DFT results

| crystal | symmetry | functional | density of states within about 0.4 eV of the Fermi level [states/eV per atom] |
|---|---|---|---|
| Nb₃SrBa₂O₉ | P-3m1, No. 164 | PBE | 0.257 |
| LaB12Si | P4/mmm | LDA | 0.142 |